First-principles data

bare surface of noncrystalline InGaZnO4, etch step Br2(g) → Br (on 1 In and 1 Zn) + Br (on 1 O) (Br2 breaking its Br-Br bond), 1.16 nm² cell by transition-state theory on r2SCAN+rVV10 (remark: not checked against measurements; a lower path may exist; one patch of a glass that a learned potential made) → log10 of the rate constant of crossing the barrier in s⁻¹ (from an intermediate, 25 °C) 6.2, log10 of the rate constant of crossing the barrier in s⁻¹ (from an intermediate, 250 °C) 8.8, log10 of the rate constant of crossing the barrier in s⁻¹ (from an intermediate, 600 °C) 10.2
the gas-phase dissociative ionization e⁻ + GaCl2(PH3) → GaCl2 + PH3⁺ + 2 e⁻ by ωB97M-V//ωB97X-D3(BJ) (remark: not checked against measurements) → Eth (thermochemical, 0 K) 10.25 eV
clean Si0.5Ge0.5(100)-p(2×2) surface with buckled dimers, recoil ejection of Ge from the surface, kick along the outward normal to the Ge atom, which has 1 Ge-Ge and 2 Ge-Si bonds to the surface and lies 0.01 Å below the highest atom, 1.22 nm² cell at 0 K, one trajectory after a recoil of 7.778 eV by r2SCAN molecular dynamics → F_restoring on Ge at t = 130.33 fs 0.95 eV/Å, F_restoring on Ge at t = 170.08 fs 0.51 eV/Å
W(110) with a terrace Cl density of 5.3 per nm², etch step *WO2 + *Cl → WO2Cl(g) (the W is an adatom, and takes Cl from the terrace), 1.13 nm² cell by r2SCAN+rVV10 → ΔZPE‡ -0.02 eV